Calculated properties

BEEF-vdW gives the (110) surface of La3Ni3Ge2 (Cmcm) (7.8 Å film) a WF of 3.09 eV.
BEEF-vdW predicts that the (100) face of Ni7GaAs2 (I4/mmm, No. 139) (3.6 Å thick film) (remark: doubtful: the cells may differ in a second way, such as a distortion that only some of them made, so their differences needn't come from the stated change) has a WF of 4.83 eV.
HSEsol gives the (100) face of In5Al (Cmmm, No. 65) (10.1 Å thick film) (remark: doubtful) a WF of 3.88 eV.
r2SCAN gives the (110) face of Co2Pt2NiAl (P4mm, No. 99) (5.7 Å thick film) a WF of 4.95 eV.
HISS predicts that the (10-11) surface of TiIr3 (P63/mmc) (9.6 Å film) has a WF of 4.60 eV.
r2SCAN gives the (110) face of Hf2ZnIn (P4/mmm, No. 123) (4.3 Å thick film) a WF of 3.73 eV.
vdW-DF-cx gives the (100) face of MoAl (P4/nmm, No. 129) (4.8 Å thick film) a WF of 4.23 eV.
r2SCAN predicts that the (001) face of Rh2Ni3 (Immm, No. 71) (6.4 Å thick film) has a WF of 4.51 eV.
HSEsol gives the (001) face of TaRu2 (I41/amd, No. 141) (12.0 Å thick film) (remark: doubtful) a WF of 5.10 eV.
r2SCAN predicts that the (100) face of InBi3Te4 (I4/mmm, No. 139) (9.6 Å thick film) has a WF of 4.22 eV.
LDA predicts that a (001) film of Ag8Zn2Ga (about 12 Å thick (on the ordered crystal's own axes), with Au for the outermost Ag) has a WF of 4.85 eV.
LDA gives the (100) face of Ir2PdSi2 (P4/mbm, No. 127) (17.5 Å thick film) a WF of 5.30 eV.
HISS gives the (10-11) face of Au3AgSn3 (R-3, No. 148) (12.9 Å thick film) a WF of 4.45 eV.
PBEsol gives the (110) face of VPd2Zn (P4/mmm, No. 123) (7.7 Å thick film) a WF of 4.63 eV.
PBEsol predicts that the (010) face of marcasite-type CoSe2 (11.4 Å thick film) has a WF of 5.10 eV.
PBEsol predicts that the (101) face of Ti2Co2Pd (P4/mbm, No. 127) (6.6 Å thick film) has a WF of 3.90 eV.
TM gives the (110) face of GaGe2Bi (I-42d, No. 122) (6.4 Å thick film) a WF of 4.41 eV.
HSE06 predicts that the (101) face of MoAl4 (I4/m, No. 87) (12.4 Å thick film) has a WF of 4.21 eV.
PBEsol predicts that the (110) face of Ca2BiAs (P4/mmm, No. 123) (5.0 Å thick film) has a WF of 3.59 eV.
MS-PBEl gives the (11-20) face of Nb2CSb (R-3m, No. 166) (6.5 Å thick film) a WF of 3.89 eV.
PBEsol predicts that the (100) face of Ba2Au (I4/mcm, No. 140) (11.8 Å thick film) has a WF of 2.33 eV.
r2SCAN predicts that a (110)-cut slab of PtNiAl2 (approximately 8 Å thick, with Ti on the outermost Al sites) has a WF of 4.14 eV.
LDA predicts that the (100) face of VCoNi2Si5 (Imm2, No. 44) (5.7 Å thick film) has a WF of 4.94 eV.
HSE06 predicts that the (110) face of Y2ZnAl (P4/mmm, No. 123) (5.0 Å thick film) has a WF of 3.39 eV.